When MnAlSi [I4/mmm] (at the lattice parameters of MnGaSi) is calculated with r2SCAN, the lowest optical phonon frequency at Γ (imaginary shown as negative) is 131.9 1/cm.
We ran HSE06 on C₅Si₃ [Amm2] and found that its lowest optical phonon frequency at Γ (imaginary shown as negative) is 128.0 1/cm.
When LaSc₂AlN₄ [Pmmm] (at the lattice parameters of YSc₂AlN₄) is calculated with PBEsol, the lowest optical phonon frequency at Γ (imaginary shown as negative) is -416.9 1/cm.
We ran r2SCAN on CdZn₃SeTe₃ [Pmm2] (at the lattice parameters of MgZn₃SeTe₃) and found that its lowest optical phonon frequency at Γ (imaginary shown as negative) is 44.42 1/cm, its average ε_∞ is 7.487 and its static refractive index n(0) averaged over directions is 2.736.